- CoPtNiSi3 (space group Pmm2): PET-OMat-S (machine-learned potential) (remark: doubtful: it relaxed to a cell whose proportions differ from the given one's by over 8%) min. optical phonon freq. at Γ (imag. as negative) 94.95 cm⁻¹
- CuCrO2 (space group P63/mmc, #194): TM net magnetization 0.8 μB/atom
- In3Ag2Co2Sb3 (space group P3m1, #156): vdW-DF2 V/N 26 Å³ per atom
- MgHgCdS3 (space group P3m1, #156): PBE0@PBE theoretical band gap Eg 2.4 eV
- Sc2Pd2Ge3 (space group Cmcm, #63): DFT-PBEsol formation energy -0.8 eV/atom
- PbSrHf2O6 (space group P4/mmm), at 6 GPa: LAK theoretical Eg^dir 3.934 eV
- Ba2In2O5 (space group Ima2, #46), +2% [010] uniaxial strain: r2SCAN+D3(BJ) effective mass of electrons 0.27 mₑ
- Cu2CdSiS2Se2 (space group Fmm2, #42): DFT (LDA) (remark: doubtful: it includes the strain energy of another functional's geometry) formation energy -0.5 eV/atom
- TiC (space group P-6m2): HSE03 theoretical band gap Eg 0.0 eV
- WNiP (space group P-62m, #189), uniaxial [0001] strain of -3.6%, laterally clamped: hybrid DFT (HSE06) average DOS within approximately ±0.2 eV of the Fermi level 0.526 states/eV per atom
- Sc4PbTe3 (space group Pm-3m, #221): MACE-MPA-0 (machine-learned potential) V/N 26 Å³ per atom
- ZrVSe4 (space group P2/m, #10): r2SCAN+rVV10 mean bond length between the V site and its 6 nearest neighbours 2.549 Å
- Ga6N4PAs (space group P3m1): DFT (r2SCAN) Voigt–Reuss–Hill shear modulus 76.64 GPa, aggregate Young's modulus Y (VRH) 192.2 GPa, C11 234.8 GPa, C12 74.46 GPa, C13 70.13 GPa, C33 276.4 GPa
- Ta3VCo2 (space group Fmm2, #42), +1.5% [001] uniaxial strain: optPBE-vdW V/N 15 Å³ per atom
- BaAlGeH (space group P3m1): GW (G₀W₀@PBE) (remark: doubtful: the step to a band edge, which was taken from another method's bands, may not hold here) theoretical band gap Eg 1.1 eV
- InScS2 (space group P2, #3): PET-MAD-S 1.6 (machine-learned potential) min. optical phonon freq. at Γ (imag. as negative) 17.33 cm⁻¹